Computed values

With PBE0-D3(BJ)//ωB97X-D3(BJ), we obtain for the gas-phase dissociative ionization e⁻ + HNEt2 → NEt2 + H⁺ + 2 e⁻ (parent molecule: diethylamine) a thermochemical threshold E_th(0 K) of 17.42 eV.
Calculations on the gas-phase dissociative ionization e⁻ + WCp(CO) → WCp + CO⁺ + 2 e⁻ with ωB97M-V//ωB97X-D3(BJ) (remark: not checked against measurements; a ground state's spin is unsure; a structure keeps a stray imaginary mode) yield a thermochemical threshold E_th(0 K) of 16.53 eV.